Simulation summary

When NiPdGeSi (space group No. 31) is calculated with LDA (VWN), the DOS near EF (about ±0.2 eV) is 0.280 states/eV per atom. When a two-dimensional crystal of In₂SeS is calculated with r²SCAN, the CBM depth below vacuum is 3.69 eV.